Al₄MoTi(110) surface (No. 74), 8.2 Å film by HSE12 (remark: doubtful: it includes the strain energy of another functional's geometry) -> surface energy per unit area 1.98 J m⁻²
IrBi2 (C2/m), (001) surface, 11.7 Å film by PBEsol -> electronic density of states near the Fermi level (within about 0.2 eV) 0.533 states/eV per atom